[r²SCAN+D3(BJ)] C2H10BN (P21/c, #14), under 1.5 GPa pressure: electron effective mass = 1.91 m₀